The reaction MoO2(acac)* + H2 → MoHO2* + Hacac on amorphous Si3N4 with 4.3 NH2 and 4.3 NH per nm², carrying the product of N-H* + MoO2(acac)2 → N-MoO2(acac)* + Hacac (2.33 nm² cell) was studied in r²SCAN+rVV10 (remark: its edge-sharing tetrahedra may be unusually reactive; one patch of a glass that a learned potential made; the precursor's own reaction is doubtful; the reference surface relaxed to a lower form; the slab has a lower form), where its d_Mo-H (new bond, product state) equals 1.73 Å.